gaseous Te(iPr)Cl (name: chloro(isopropyl)tellurium) was studied in ωB97M-V//ωB97X-D3(BJ), where its Te 5p AO contribution to the ionized MO (vertical ionization) equals 86 %, its Cl 3p AO contribution to the ionized MO (vertical ionization) equals 11 % and its r.m.s. radius of the orbital that loses an electron on vertical ionisation equals 1.7 Å.